DFT results

Task: estimate the GGA-PBEsol result for monoclinic Al2 Cs2 N2 S1 (C2/m, no. 12).
Answer: static dielectric constant 12

Task: estimate the r²SCAN result for monoclinic O6 Sr1 Ta2 (C2/m, no. 12).
Answer: static dielectric constant 12
In experiments on O6 Sr1 Ta2 (phase not stated), the static permittivity is 110.

Task: estimate the GGA-PBEsol result for In2LuAlSe2S4 (P1).
Answer: static dielectric constant 20

Q: What does GGA-PBEsol give for CaSnTi2O6 (Amm2)?
A: The static dielectric constant is 22.